Simulation summary

InGa5P5Sb (space group P3m1), +1.2% biaxial strain in the (0001) plane / DFT-HSE06 / theoretical minimum direct energy gap: 0.418 eV / elastic strain energy: 3.443 meV atom⁻¹ / mean in-plane stress (negative in compression): 2.003 GPa
In₆GaAlP₈ (indium gallium aluminum phosphide) (space group R3m) / HISS+SOC / theoretical VBM–CBM gap: 1.7 eV
As3 P1 Se2 Te4 (space group Cm) / r2SCAN+D3(BJ) / ρ_calc: 5.884 g/cm^3 / average nearest-neighbour interatomic distance: 2.696 Å / a: 19.75 Å / lattice parameter b: 3.912 Å / lattice constant c: 6.797 Å / interaxial angle β in the conventional cell: 96.70 °
LiYRhAs (space group F-43m) / TM / volume: 16 Å3/atom
YRhNi intermetallic (space group Imma) / r2SCAN+rVV10 / volume: 16 Å3/atom
Ba1 O8 P2 Si1 (space group C2/m), -3% [010] uniaxial strain, lateral dimensions fixed / DFT-r2SCAN / lowest optical phonon frequency at Γ (imaginary shown as negative): 76.19 cm^-1 / average ε_∞: 2.741 / n_avg (long-wavelength limit, mean over directions): 1.656
B1 Ga2 P3 (space group I-4m2), same cell size and shape as Al₂BP₃ / HSE12 / theoretical VBM–CBM gap: 1.8 eV
Al1 B1 Ga2 N4 (space group P3m1) / r2SCAN+SOC / formation energy from the elements: -0.8 eV/atom
FeTaF₆ (iron tantalum fluoride) (space group Fm-3m), uniaxially strained by -1% along [001] / DFT-PBEsol / density of states within about 0.2 eV of the Fermi energy: 0.592 states/eV per atom / degree of spin polarisation around E_F: -100 % / largest local magnetic moment (spin contribution): 3.268 μ_B / elastic strain energy: 0.677 meV atom⁻¹ / uniaxial normal stress (compression negative): -1.465 GPa
TaRhCoZn intermetallic (space group I-4m2), at 20 gigapascals / DFT-PBEsol (remark: without LO-TO splitting) / highest-frequency Γ mode without LO–TO splitting: 264 cm^-1
C2 N2 Se2 Sn1 (space group P-1) / rev-vdW-DF2 / theoretical minimum direct energy gap: 2.165 eV
MgLaPt2P2 (space group P-3m1), on the lattice of MgLaNi2P2 / DFT (LDA) / density of states within about 0.2 eV of the Fermi energy: 0.361 states/eV per atom
BaBi₂Al₂O₇ (barium bismuth aluminum oxide) (space group R32), under biaxial strain of -1.5% in the (0001) plane / DFT-HSE06 (remark: without LO-TO splitting) / highest-frequency Γ mode without LO–TO splitting: 929 cm^-1
Nb₂Se₃ (niobium selenide) (space group P2₁/m) / DFT-PBEsol (remark: without LO-TO splitting) / highest-frequency Γ mode without LO–TO splitting: 314 cm^-1
NiAuSn intermetallic (space group I4/mmm), uniaxially strained by +1.5% along [100] / DFT-r2SCAN / density of states within about 0.2 eV of the Fermi energy: 0.646 states/eV per atom / elastic strain energy: 1.289 meV atom⁻¹ / uniaxial normal stress (compression negative): 1.494 GPa
Al3 As1 P2 (space group C222) / PBEsol+D3 / theoretical VBM–CBM gap: 1.3 eV
Mg2 Mo1 O8 Sc2 W1 (space group C2/m), uniaxially strained by -1.5% along [010] / DFT-PBEsol (remark: not the ground state) / theoretical VBM–CBM gap: 0.0 eV
MgSe₂ (magnesium selenide) (space group Pnnm), same cell size and shape as MgTe₂ / HISS+SOC / theoretical minimum direct energy gap: 2.063 eV
Ta₂RuAl intermetallic (space group Immm) / MS2 / density of states within about 0.2 eV of the Fermi energy: 0.655 states/eV per atom / mean Fermi velocity ⟨v_F⟩: 4.002 10⁵ m/s
AgGeSeS2 (space group C2/m) / r2SCAN+SOC / density of states within about 0.2 eV of the Fermi energy: 0.592 states/eV per atom
Ca₂Co₃Zn intermetallic (space group R-3m) / DFT-r2SCAN / theoretical VBM–CBM gap: 0.0 eV
Zr₂V₃Cr intermetallic (space group R-3m) / MACE-MPA-0 (machine-learned potential) (remark: doubtful: it relaxed to a cell whose proportions differ from the given one's by over 8%) / formation energy from the elements: 0.0 eV/atom
CsLiSe (cesium lithium selenide) (space group P-6m2) / DD-PBE0 / theoretical VBM–CBM gap: 3.5 eV
Ti₂NbSn intermetallic (space group Cmcm) / DFT-r2SCAN / room-temperature resistivity: 67 μΩ cm
Ti2Si (space group I4/mcm) / DFT (LDA) / formation energy from the elements: -0.7 eV/atom
chalcopyrite ZnSnAs2 (space group I-42d), -1% biaxial strain in the (001) plane / DFT-PBEsol / lowest optical phonon frequency at Γ (imaginary shown as negative): 58.23 cm^-1
Cu2 Lu2 S1 Te3 (space group C2), same cell size and shape as Cu₂In₂STe₃ / DFT-PBEsol / theoretical minimum direct energy gap: 1.200 eV
MgTaCo2 (space group P4/mmm) / DFT-HSE06 / net magnetic moment μ: 0.5 μB/atom
ScPtF₆ (scandium platinum fluoride) (space group P-1) / DFT-HSE06 / density of states within about 0.2 eV of the Fermi energy: 0.453 states/eV per atom
Cs₂AcLaSe₄ (cesium actinium lanthanum selenide) (space group P2/m) / SevenNet-l3i5 (machine-learned potential) (remark: without LO-TO splitting) / highest-frequency Γ mode without LO–TO splitting: 132 cm^-1
Co3N (space group P6322), +0.75% uniaxial strain along [0001] / DFT-r2SCAN (remark: without LO-TO splitting) / highest-frequency Γ mode without LO–TO splitting: 551 cm^-1
GaAl4P4As (space group R3m) / DFT-PBEsol / formation energy from the elements: -0.5 eV/atom